Simulation summary

Compound	Symmetry	Case	Theory	Remark	Result
Sn2CdO2Cl2	C2/m, #12	-	r2SCAN+rVV10	-	ρ_calc 5.098 g/cc; mean NN distance 2.313 Å; a-axis lattice constant 12.52 Å; length of lattice vector b 3.641 Å; cell parameter along the c axis 8.002 Å; conventional unit cell angle β 126.1 °
Mg2GaPN4	Pmn21, #31	-	r2SCAN+D3(BJ)	-	electron effective mass m* 0.32 m0
KAgSnCl6	P312, #149	-	HSE06	-	calculated E_gap 3.36 eV
Sr3TaN3	Cmcm, #63	with the lattice vectors of Ca3TaN3	r²SCAN	-	ε(0) 13.3
ordered AlP0.5As0.5	P-4m2, #115	-2.4% [001] uniaxial strain	PBEsol on HSE06 bands+SOC	-	mean mobility of electrons over crystal directions at 300 K 649.6 cm2/V·s; electron mobility along the stress direction at 300 K 842.6 cm2/V·s; Tr(μ_h)/3 at T = 300 K 231.9 cm2/V·s; 300 K mobility of holes averaged over directions perpendicular to the stress 203.9 cm2/V·s
KTlIn2Cl4	P2/m, #10	-	vdW-DF2	-	heat of formation -1.63 eV/atom
ZnIn2SnO6	R3, #146	-1.2% [0001] uniaxial strain	PBEsol	-	E(ε) − E(0) 0.859 meV/atom; uniaxial stress (+ tensile, − compressive) -1.891 GPa
Sr2PtP	Amm2, #38	-	vdW-DF2	-	mean atomic volume 28.4 Å³ per atom
AlSI	C2/m	-	rev-vdW-DF2	-	mean atomic volume 29.5 Å³ per atom
W4AlGe	I422, #97	-	PET-OMAD-S (machine-learned potential)	-	mean atomic volume 15.0 Å³ per atom
GaBiCl6	P312, #149	-	vdW-DF	-	calculated minimum direct energy gap 3.048 eV
Sc3Se2S2	C2/m, #12	-	SevenNet-l3i5 (machine-learned potential)	-	mean atomic volume 21.6 Å³ per atom
Ga5Sn	Cmmm, #65	-	SOGGA	-	calculated E_gap 0.00 eV
WTe3Se8	R-3m, #166	P = 1 GPa	rVV10	doubtful	density of electronic states g(E) within roughly 0.4 eV on either side of the Fermi level 0.407 states/eV per atom
TiMoAl	P63/mmc, #194	with the lattice vectors of TiNbAl	HSE06	-	calculated E_gap 0.00 eV
Zn3Ga3Si2TaO14	P321, #150	-	WC	-	calculated minimum direct energy gap 2.878 eV
ScIn3Se6	R3, #146	with the lattice vectors of ScIn3S6	r²SCAN	-	ε(0) 18.0
Ca3CdF8	Pm-3m, #221	-	PET-OMAD-S (machine-learned potential)	-	ΔH_mix relative to CaF2 (Fm-3m) and CdF2 (Fm-3m) 0.975 meV/atom
La4Sc	R-3m, #166	-	r²SCAN	-	heat of formation 0.05 eV/atom
Y2CdCu	P4/mmm	-	PBEsol	-	elastic constant C13 56.28 GPa; elastic constant C33 98.92 GPa; elastic constant C44 43.36 GPa; direction-averaged ω_p 3.483 eV; in-plane Drude plasma frequency 3.245 eV; c-axis Drude plasma frequency 3.915 eV
LiIn2BiI6	R3, #146	-	HSE06	-	lowest zone-center optical phonon frequency (negative if imaginary) 18.69 cm^-1
GaAlBP3	C2221, #20	-	LDA	-	m_h* (harmonic average over directions) 0.376 m0
ordered Fe3Sn0.5Si0.5	P4/mmm, #123	-	PBEsol	-	a-axis lattice constant 3.954 Å; cell parameter along the c axis 6.013 Å; ρ_calc 8.511 g/cc; mean NN distance 2.445 Å
YTiSi	P4/nmm, #129	-	HSE06	-	density of electronic states g(E) within roughly 0.4 eV on either side of the Fermi level 0.691 states/eV per atom; Γ-point frequency of the computational cell's topmost phonon branch 313.4 cm^-1